| crystal | symmetry | case | theory | remark | result |
|---|---|---|---|---|---|
| rhombohedral LaAlO3 | - | Rh(La) | r²SCAN with HSE06 band edges | such peaks were too low in GaN | PL peak position for radiative electron capture by the 0 charge state 1.39 eV |
| argutite (GeO2) | - | Gd on Ge's site | r²SCAN with HSE06 band edges + a polaron self-interaction correction | such peaks were too low in GaN; this method missed its lab check on levels | PL peak position for radiative electron capture by the 0 charge state 1.81 eV |
| YAl3N4 | Cm | Re(Al), ordered-alloy cell, site 2a, N coordination number 4, mean interatomic distance to these N atoms 1.96 Å | r²SCAN with HSE06 band edges | a charge may not be stable; such peaks were too low in GaN | PL band maximum ħω_max for radiative capture of a VBM hole in charge state +1 1.19 eV |
| rhombohedral Bi2Se3 | R-3m | Fe on Bi's site | r²SCAN+rVV10 with HSE06 band edges | such peaks were too low in GaN; this method missed its lab check on levels | PL band maximum ħω_max for radiative capture of a VBM hole in charge state -1 0.45 eV |
| 2H-MoSe2 | P6_3/mmc | Bi(Se) | r²SCAN+rVV10 with HSE06 band edges | such peaks were too low in GaN; this method missed its lab check on levels | PL peak position for radiative electron capture by the 0 charge state 1.02 eV |